Calculated properties

The reaction AsH3(g) + CH3* → AsH2* + CH4(g) (exchange with a surface group; the molecule's H atom bonds to the surface group's C atom, and the rest of the molecule stays on the surface) at a surface In atom on otherwise clean InP(110) (a neighbouring P bears H, 1.47 nm² cell) was studied in transition-state theory on r²SCAN+rVV10 (remark: not checked against measurements), where its log10(rate/s⁻¹) per free site from the gas at 1 Torr, 400 °C equals 0.3, its log10(rate/s⁻¹) per free site from the gas at 1 Torr, 550 °C equals 0.6, its log10(rate/s⁻¹) per free site from the gas at 1 Torr, 700 °C equals 0.8, its lg(k/s⁻¹), adsorbed state → TS, at 400 °C equals 5.6, its lg(k/s⁻¹), adsorbed state → TS, at 550 °C equals 6.7 and its lg(k/s⁻¹), adsorbed state → TS, at 700 °C equals 7.5.